At the DFT-r2SCAN level, substitutional magnesium on the zinc site neighboring substitutional aluminum on the zinc site (Mg_Zn–Al_Zn) in wurtzite ZnO in P63mc (charge +1, Cs symmetry, local vibrational mode: the 7th highest of 9, in a phonon gap) shows an inclination to the c axis of the motion of the magnesium atom in the defect of 43 degrees.
According to DFT-r2SCAN, the nitrogen self-interstitial neighboring substitutional boron on the aluminum site (N_i–B_Al) in w-AlN (charge +2, Cs symmetry, local vibrational mode: the 3rd highest of 5) has an inclination to the c axis of the motion of the boron atom in the defect of 58 degrees.
At the DFT-r2SCAN level, Al on Ge's site next to interstitial H in alpha-quartz GeO2 in P3121 (charge 0, C1 symmetry, local vibrational mode: the 5th highest of 6, in a phonon gap) (remark: may lie within the host's longitudinal optical band) shows an inclination to the c axis of the motion of the aluminum atom in the defect of 57 degrees.